Computed values

Calculations on electrons in Sr2YSbO6 [P21/c] with r²SCAN with spin–orbit coupling yield a Seebeck coefficient at 300 K and a carrier concentration of 1e+18 cm⁻³ of -394 μV/K, a Seebeck coefficient at 300 K and a carrier concentration of 1e+19 cm⁻³ of -206 μV/K, a Seebeck coefficient at 300 K and a carrier concentration of 1e+20 cm⁻³ of -94 μV/K and a Seebeck coefficient at 300 K and a carrier concentration of 1e+21 cm⁻³ of -44 μV/K.

Calculations on n-type carriers in ScCuSi [Pnma] with r²SCAN with spin–orbit coupling (remark: The undoped crystal's own electrons and holes change the coefficient by 10 μV/K or more up to 10²¹ per cm³ at 300 K, up to 10²¹ at 600 K and up to 10²¹ at 900 K, and the second set's often at heavier doping and lower temperature too. Those values, of which some even have their sign reversed, hang on the overlap, and on giving electrons and holes the same relaxation time. r2SCAN can close a real gap. HSE06 gives these bands no gap) yield a Seebeck coefficient at 300 K and a carrier concentration of 1e+18 cm⁻³ of 9 μV/K, a Seebeck coefficient at 300 K and a carrier concentration of 1e+19 cm⁻³ of 9 μV/K, a Seebeck coefficient at 300 K and a carrier concentration of 1e+20 cm⁻³ of 8 μV/K and a Seebeck coefficient at 300 K and a carrier concentration of 1e+21 cm⁻³ of -1 μV/K.